Calculated properties

- an N vacancy near the interface of HfO2 on GaN(0001), 0.9 Å into the GaN from interface 2, the N face, (000-1), of GaN against HfO2, at a site bonded to 3 Ga + 1 Hf: DFT-HSE06 (remark: one site in one model) total spin moment in charge state -2 1 μB, closest Ga···Hf approach across the vacancy at charge state -2 2.77 Å, largest atomic Hirshfeld spin population, on Hf, charge state -2 0.27 μB
- gaseous TeCl(NCO), name: chloro(isocyanato)tellurium: binary-encounter-Bethe (BEB) theory on G0W0 levels//ωB97X-D3(BJ) (remark: not checked against measurements) position of the maximum in the electron ionisation cross-section 72 eV
- diffusion of the interstitial C along the coincidence interface of Si-terminated CoSi2(111) with bcc Ta(110), heterointerface cell of 5:8 surface cells at 24.7°, Ta lattice strained to fit by 0.5% and -1.5%: RPBE (remark: the same calculation in r2SCAN missed its lab check; an idealized interface; the defect probably lies lower away from the interface; the defect's lowest form includes an antisite, and might come apart; some host atoms leave their sites in the lowest form) minimum migration barrier over directions, relative to the bulk value 0.03 eV, migration barrier in the easiest direction minus the bulk's, plus the segregation energy -2.93 eV
- a 2-atom Rh cluster on bare Ge(100), with buckled dimers (p(2×2)), lowest form found, including any reaction with the surface: rev-vdW-DF2 (remark: the same calculation in r2SCAN+rVV10 missed its lab check; an atom lies within the surface; the lowest form lies wholly beneath the top layer; it reacts with the surface, and a lower structure may well be missing) −E_form per atom of the adsorbed cluster, relative to isolated adatoms (positive = stable) -0.39 eV, E_f/atom, referenced to the bulk metal -0.03 eV